formula  case  method  remark  coverage-induced shift of the transition-state energy from its clean-surface value, both relative to the gas phase [eV]
reaction Ru(cymene)(chd)* + O* → Ru(chd)* + cyclo[C(CH(CH3)2)CHCHC(CH3)(O)CHCH]* on Ru(10-15) precovered with 5.9 O per nm²  1.69 nm² cell, chd: 1,3-cyclohexadiene, cymene: p-cymene  r2SCAN+rVV10//rev-vdW-DF2  the same calculation in rev-vdW-DF2 missed its lab check on clean surfaces' barriers; the layer rearranges into a higher form than its reference, and a lower one may exist; the search may have missed a lower arrangement of the layer; an earlier saddle may be higher; the clean surface's cell may differ in width  2.64
dissociation of adsorbed IrF6 into adsorbed IrF5 and F on CO-precovered Ir(111) (5.8 CO per nm²)  cell cross-section 1.03 nm^2  RPBE//rev-vdW-DF2  it binds differently on the clean surface  0.63
the reaction CH3OH* → CH3O* + H* on Rh(111) precovered with 1.3 acac per nm²  1.57 nm² cell, acac: acetylacetonate  rev-vdW-DF2  this method missed its lab check on clean surfaces' barriers; the clean surface's cell may differ in width  -0.06
elementary step HI* + * → H* + I* on Mo(321) with 6.3 I/nm² pre-adsorbed  cell cross-section 1.11 nm^2  rev-vdW-DF2  this method missed its lab check on clean surfaces' barriers; the clean surface's value is doubtful  0.43